detailed balance with unit sticking on r2SCAN+rVV10//rev-vdW-DF2 predicts that SiH2F2 adsorbed on Si/Ti-terminated C54-TiSi2(131) (axes a < b < c) (remark: the same calculation in rev-vdW-DF2 missed its lab check on binding energies; some starts fell apart, so it may be short-lived) has a log10 of the desorption rate constant in s⁻¹ (200 °C) of 2.4, a log10 of the desorption rate constant in s⁻¹ (300 °C) of 4.9 and a log10 of the desorption rate constant in s⁻¹ (400 °C) of 6.6.
detailed balance with unit sticking on RPBE//rev-vdW-DF2 gives CH₃N(CH₃)CH₂CH₂NCH₂ adsorbed on NiSi(111) exposing both Ni and Si atoms (remark: the same calculation in rev-vdW-DF2 missed its lab check on binding energies) a log10 of the desorption rate constant in s⁻¹ (200 °C) of 10.8, a log10 of the desorption rate constant in s⁻¹ (300 °C) of 12.5 and a log10 of the desorption rate constant in s⁻¹ (400 °C) of 13.7.